{"formula": "La(iPrCp)3 adsorbed on bare Cu(111)", "case": "not dissociated, surface concentration 0.67E14 cm-2", "xc": "rev-vdW-DF2", "shortest adsorbate–surface C–Cu distance [angstrom]": 2.39}